a-InGaZnO4 (cooling rate 270 K/ps), O atom (bonded to 2 In and 1 Zn; to 2 In and 2 Zn without the defect; 3.41 Å from the defect) at an O vacancy holding two H (charge +2; as one H on metal and a hydroxyl; the missing O was bonded to 1 In, 1 Ga and 2 Zn; nearest metals Ga at 1.8 Å, Zn at 2.1 Å, In at 2.3 Å, Zn at 2.5 Å and Zn at 3.3 Å)
functional: r²SCAN
remark: such values missed their lab check; a learned potential made the glass
¹⁷O QCC (C_Q): 4.47 MHz
electric-field-gradient (EFG) asymmetry η: 0.44